DFT results

1. the aqueous cleavage of the Si-H bond of Si(GeH3)(SiH3)2-H (a cluster model of SiGe) by OH⁻, 3 further explicit waters, etchant at 1 mol/L, associative path: PBE0-D3(BJ)/SMD//B3LYP-D4 (remark: this method missed its lab check) Gibbs free energy of association of the separated reactants into the reactant complex at 25 °C 31.2 kJ/mol, Gibbs free energy of the first transition state (Si-O bond formation) relative to the separated reactants at 25 °C 58.0 kJ/mol, relative Gibbs energy of the intermediate adduct (25 °C, separated reactants taken as zero) 29.4 kJ/mol, free energy of the second transition state (Si–H bond breaking and hydrogen transfer) with respect to the isolated reactants at 25 °C 79.7 kJ/mol, ΔG of the product complex vs. separated reactants (25 °C) -44.1 kJ/mol
2. hydroxylated α-cristobalite SiO2(101) (single silanols, 4.9 OH/nm²), band of the bend of OH bonded to Mo and Si (one mode per cell) at the reacting site after the step Mo(CO)6 → Mo(CO)5* + CO, slab model with a cell area of 1.6 nm²: r2SCAN+rVV10 (remark: such values missed their lab check in r2SCAN+rVV10; the product may have lower forms) wave number (harmonic) 1129 cm-1, harmonic vibrational frequency upon H-to-D isotopic substitution 834 cm-1
3. amorphous HfO2 with 6.7 OH/nm², bis(ethylcyclopentadienyl)ruthenium adsorbed on a full inhibitor layer of ethanol (bound by EtOH + OH* → C2H5O* + H2O; 5.9 per nm²), less one molecule per cell,, in-plane cell area 1.19 nm², pressure of the gas 10 Pa: transition-state theory on r2SCAN+rVV10 (remark: not checked against measurements; one patch of a glass that a learned potential made; with estimated vibrations) log10(θ) at adsorption-desorption equilibrium for the intact molecule, 250 °C, reactions ignored -6.6
4. cubic boron nitride, La at the B position (La_B): G0W0@r2SCAN + r2SCAN relaxation energies (remark: not converged with the cell's size; less sure for a partly filled d or f shell; an unsure finite-size correction; the host's gap may be too narrow; not checked against measurements) (2+/+) CTL above the VBM 0.73 eV
5. amorphous In-Ga-Zn oxide (In:Ga:Zn = 5:1:3), O atom (bonded to 2 In and 2 Zn; 2.93 Å from the defect) at interstitial H (charge +1; as a hydroxyl; nearest metals Zn at 2.3 Å, In at 2.6 Å, In at 2.7 Å, In at 2.8 Å and In at 2.9 Å): DFT-r2SCAN (remark: not checked against measurements; a learned potential made the glass; without the cell's charged background, about 0.2 eV higher per unit of positive charge; with the core hole its sign may differ) O 1s XPS binding energy shift (initial-state approximation) referenced to the mean of all O sites in the defect-free film -0.01 eV, O 1s BE shift (initial state only, same atom, defective minus pristine) -0.19 eV
6. the gas-phase dissociative electron attachment e⁻ + RuClBr → RuBr⁻ + Cl: ωB97M-V//ωB97X-D3(BJ) (remark: not checked against measurements) thermodynamic energy threshold E_thr at 0 K 2.45 eV
7. gaseous TiF3(OH), name: trifluoro(hydroxo)titanium: ωB97M-V without VV10//ωB97X-D3(BJ) (remark: not checked against measurements) orientationally averaged static electronic polarizability 5.64 Å^3
8. electron-attachment-induced CO loss from gas-phase MnI(CO)5 giving MnI(CO)4⁻: r2SCAN-D4//ωB97X-D3(BJ) (remark: not checked against measurements) thermodynamic energy threshold E_thr at 0 K -1.31 eV
9. a-InGaZnO (In:Ga:Zn = 2:1:2) with one O atom replaced by N, on O site, pre-defect bond distances 2.01 Å to Zn and 2.08/2.19/2.24 Å to In, EC − EF = 0, w.r.t. ½N2 and ½O2: DD-PBE0 (remark: a learned potential made the glass; not checked against measurements, and a related check on crystals missed; one site in one model) defect formation energy, q = +1 5.45 eV, defect formation energy, q = -1 3.40 eV
10. silicon (Si) in Fd-3m, (111) cleavage with Sb replacing Si atoms at the fracture plane, 1.95 Sb atoms/nm² (1 per 4 primitive surface cells), charge-neutral supercell, cleaved between atomic layers 2.36 Å apart, Sb on the relaxed cleavage surface: DFT-r2SCAN (remark: may depend on the slab's thickness; may be a surface state) vacuum-referenced binding energy of the highest occupied state of the Sb-bearing face 4.86 eV
11. amorphous gallium zinc oxide with an atomic Ga:Zn ratio of 2:1, Ga atom (neighbours O at 1.82, 1.84, 1.89 and 1.91 Å; nearest metal Ga at 3.24 Å; 2.31 Å from the defect) at interstitial H (charge +1; as a hydroxyl; nearest metals Ga at 2.2 Å, Ga at 2.3 Å, Ga at 2.6 Å, Ga at 2.8 Å and Ga at 3.4 Å): DFT-r2SCAN (remark: such values missed their lab check; a learned potential made the glass) NQCC C_Q for Ga-71 -19.5 MHz, ηQ 0.54
12. bare Pt(111), O atom (in Cl2MoO; bonded to Mo) of the adsorbed product of the step MoO2Cl2 → MoOCl2* + O*, coverage 0.94 per nm²: PBEsol ΔSCF on r2SCAN+rVV10 geometries (remark: its lab check passed, but had no case like this; the program warned about the relaxation's electronic state; the product may have lower forms) O 1s XPS peak position on a Fermi-referenced binding-energy scale calibrated with one measured line 530.26 eV